DFT-LDA run on BaSnAs (P2₁/m) (remark: doubtful) finished: near-Fermi-level density of states (DOS, window half-width ≈ 0.2 eV) = 0.591 states/eV per atom
r2SCAN meta-GGA run on Y₆InSnC₂ (Fm3̄m) finished: near-Fermi-level density of states (DOS, window half-width ≈ 0.2 eV) = 0.295 states/eV per atom